Calculated properties

VNi8Si2 (space group Immm) was studied in DFT (r2SCAN), where its enthalpy of formation equals -0.36 eV atom⁻¹.